Calculated properties

When the Zn_Si defect in AlCuBaSi2 in I-4m2, no. 119 (1/10 substitution) is calculated with r²SCAN, the substitution energy E_sub is 0.04 eV.

When the Ta_Nb defect (next to 4 Nb and 12 V) in MoV8Nb3 in P3m1, no. 156 (1/9 substitution) is calculated with r²SCAN, the substitution energy E_sub is -0.23 eV.

We ran BEEF-vdW on the Sn_Fe^× defect in Sn4CoFe in I422, no. 97 (supercell size: 24 atoms) (remark: doubtful) and found that its M_tot per cell is 4.985 μ_B.

We ran GGA-PBEsol on the Nb_Hf defect in Zr7Hf2 in P-62m, no. 189 (1/6 substitution) and found that its mean density of states in a window of roughly ±0.4 eV centred on EF is 1.170 states/eV per atom.

When the (010) surface of TiWNi2Si2 in P21/m (9.0 Å film) is calculated with PET-OMat-S (machine-learned potential), the specific surface energy is 2.52 J m⁻².

When a (10-10) film of Sr2CaAg6 (about 7 Å thick ({11-20} on the underlying hexagonal axes), with Au for the outermost Ag) is calculated with r²SCAN, the mean density of states in a window of roughly ±0.2 eV centred on EF is 0.295 states/eV per atom.

When a neutral Sb interstitial in HfZrCSb in P63mc (32-atom cell) is calculated with r²SCAN, the max. displacement of host atoms is 0.960 angstrom.

We ran GGA-PBEsol on the N_i^× defect in MoTiSi in Pnma, no. 62 (24-atom simulation cell, with respect to the elemental phases) and found that its formation energy is -0.33 eV.

We ran HSE on ScSrP in P4/nmm, no. 129 and found that its mean density of states in a window of roughly ±0.4 eV centred on EF is 0.570 states/eV per atom.

We ran vdW-DF-cx on a two-dimensional crystal of SiTe in C2, no. 5 (2-layer-thick film) and found that its IP is 4.22 eV.

When a (001) slab of Ba2Se3 in P-1, no. 2 (13.0 Å slab) is calculated with GAM, the IP is 4.37 eV.

When the Fe_Ga defect (site 1 of 2) in ordered In0.25Ga0.5Al0.25As in Pmm2, no. 25 (1/8 substitution) is calculated with r²SCAN, the M_tot per cell is 5 μ_B and the maximum local spin moment is 3.610 μ_B.

When TiSi4TaC6 in P3m1 is calculated with r²SCAN, the mean density of states in a window of roughly ±0.4 eV centred on EF is 0.167 states/eV per atom.

We ran SOGGA on a (11-20) slab of Al3Cu2Rh in P-3m1, no. 164 (8.4 Å slab) (remark: doubtful) and found that its mean density of states in a window of roughly ±0.2 eV centred on EF is 0.358 states/eV per atom.

When a (100) slab of YbLaO3 in Pnma, no. 62 (6.0 Å slab) is calculated with GGA-PBEsol, the specific surface energy is 1.06 J m⁻².

When the Ga_B defect in AlB2 in P6/mmm, no. 191 (1/48 substitution) is calculated with r²SCAN, the substitution energy E_sub is 3.52 eV.

When the Zr_Zn^× defect in ZnMoZrHf in P4mm, no. 99 (supercell size: 32 atoms) is calculated with HISS, the mean density of states in a window of roughly ±0.4 eV centred on EF is 0.667 states/eV per atom.

We ran OFR2 on L21 FeCo2Ge and found that its mean density of states in a window of roughly ±0.4 eV centred on EF is 0.868 states/eV per atom, its spin polarization near EF is -59.30 % and its maximum local spin moment is 2.937 μ_B.

We ran r²SCAN on a (101) slab of Al3Rh2Mn in P4/mmm, no. 123 (11.2 Å slab) and found that its mean density of states in a window of roughly ±0.2 eV centred on EF is 0.378 states/eV per atom, its spin polarization near EF is -11.33 % and its maximum local spin moment is 3.735 μ_B.

We ran GGA-PBEsol on FeCr3Mo2 in R-3m, no. 166 and found that its cell length a is 4.669 angstrom and its lattice parameter c is 11.82 angstrom.

When a neutral Se vacancy (3-fold site) in a sheet of Mg2Al2S2Se3 (36-atom cell, from the pure elements) is calculated with GGA-PBEsol, the formation energy is 3.77 eV.

When the Co_Mn^× defect in Al4Co2Mn in R-3m, no. 166 (42-atom simulation cell, with respect to the elemental phases) is calculated with r²SCAN, the formation energy is 0.18 eV.

When a (311) slab of L12 SnPd3 (6.0 Å slab) is calculated with HSE (remark: doubtful: it includes the strain energy of another functional's geometry), the specific surface energy is 1.42 J m⁻².

We ran r2SCAN+rVV10 on the Cd_Cu defect in stannite-type SnZnCu2Se4 (1/8 substitution) and found that its calculated maximum gap around the Fermi energy is 0.289 eV and its calculated gap between the highest occupied and lowest unoccupied levels is 0.000 eV. Experiment gives undoped SnZnCu2Se4 (kesterite, I-4) a band gap of 1.0 eV (approximate value).